Computed values

Task: estimate the r²SCAN result for an O vacancy with one H 2.6 Å away (charge 0; as H on metal; the missing O was bonded to 1 Ga and 3 Zn; the metals nearest to the vacant site are Ga at 2.0 Å, Zn at 2.3 Å, Zn at 2.6 Å, Zn at 2.8 Å and Zn at 3.3 Å) in amorphous InGaZnO4 of low density (5.53 g/cm³) (remark: not checked against measurements; a learned potential made the glass; the structure isn't a minimum in HSE06; it may ionize in a larger cell; this form is never the stable one in HSE06).
Answer: rms width of the whole ESR spectrum from In, Ga and H hyperfine coupling 66.3 mT, standard deviation of the full EPR spectrum due to In, Ga and H hyperfine splittings excluding the largest-contributing nucleus 35.8 mT and spin-density participation ratio normalised to a cell of about 170 atoms 0.069

Task: estimate the rev-vdW-DF2 result for the band of the antisymmetric Mo-Cl stretch of Cl bonded to Mo (one mode per cell) at the reacting site after the step O-MoCl4* + N2H4 → O-MoCl3(NHNH2)* + HCl (earlier: MoCl5 binds at O-H and loses Cl as HCl) on OH-terminated α-cristobalite SiO2(101) with 4.9 single Si-OH groups per nm² (1.6 nm² surface cell) (remark: such values missed their lab check in r2SCAN+rVV10; the product may have lower forms).
Answer: harmonic frequency ω 418 cm^-1

Q: What does ωB97M(2) with measured sublimation enthalpies give for the reaction Co(Me-amd)2(g) + 1/2 (CH3)2NNH2(g) → Co(s) + 9/2 C2H4(g) + 11/6 N2(g) + 4/3 NH3(g) (Me-amd: N,N'-dimethylacetamidinate) (remark: the same calculation in ωB97M-V missed its lab check)?
A: The ΔH_298K for the reaction is 0.17 eV.

Task: estimate the HSE result for the Te(P)-V(Ga) associate in gallium monophosphide (GaP) (charge -1, spin 1/2, about Cs symmetry, nucleus: Te with 3 Ga at 2.60 to 2.63 Å, part of the defect, 3.59 Å from the atom with the most spin) (remark: rough, as it's sensitive to the k-mesh; the isotropic part lacks core polarization; in a test radical the isotropic part was over 25% off the all-electron value).
Answer: principal component of the ¹²⁵Te A tensor smallest in absolute value -78.6 MHz, ¹²⁵Te hyperfine coupling, principal component of middle absolute value -80.2 MHz and principal hyperfine constant A of ¹²⁵Te with the greatest absolute value -126 MHz

Task: estimate the optB88-vdW//rev-vdW-DF2 result for CH2CCHC(CH2)OH adsorbed on Ni/Si-terminated NiSi(010) (axes b < a < c) (remark: the same calculation in rev-vdW-DF2 missed its lab check).
Answer: ΔE_ads (negative for stable adsorption) -3.39 eV and E_form (ref. CH4(g), H2O(g), H2(g)) 4.27 eV

Q: What does r²SCAN give for a Ga atom (bonded to 5 O; 3.92 Å from the defect) at an O vacancy (charge 0; the missing O was bonded to 1 In, 2 Ga and 1 Zn; nearest metals Ga at 1.5 Å, Zn at 1.7 Å, Ga at 2.3 Å, In at 2.3 Å and Ga at 3.5 Å) in a-In–Ga–Zn–O with cation ratio In:Ga:Zn = 1:4:1 (remark: not checked against measurements; a learned potential made the glass; with the core hole its sign may differ)?
A: The Ga 1s binding energy shift without final-state effects, relative to the Ga average in the defect-free film is -0.16 eV and the defect-induced initial-state shift in the Ga 1s binding energy of the same atom is -0.08 eV.

Task: estimate the HSE06 on r2SCAN+rVV10 geometries result for AbA BcB-stacked Janus bilayer WSSe (Se-W-S/S-W-Se) (biaxial strain of -4%, stacking sequence read from the bottom up, capital letters denote anions) (remark: not checked against measurements).
Answer: calculated bandgap energy 2.0 eV

Task: estimate the r2SCAN+rVV10//rev-vdW-DF2 result for the reaction Ir(MeCp)(cod)* → Ir(MeCp)* + cod* on Ir(111) precovered with 0.6 (MeCp) per nm² (1.61 nm² cell, cod: 1,5-cyclooctadiene) (remark: the same calculation in rev-vdW-DF2 missed its lab check on clean surfaces' barriers; DFT didn't follow the whole path).
Answer: forward barrier Ea,fwd, referenced to the adsorbed reactant 1.85 eV and transition-state energy relative to the gas-phase reactant 0.39 eV